1. C₁₆H₄F₆As₂S₂ (P-1): DFT-r2SCAN (remark: doubtful: it includes the strain energy of another functional's geometry) formation energy from the elements -0.32 eV per atom
2. Au₆SnSr₂ (Fm-3m): TPSS (remark: doubtful: it includes the strain energy of another functional's geometry) formation energy from the elements -0.46 eV per atom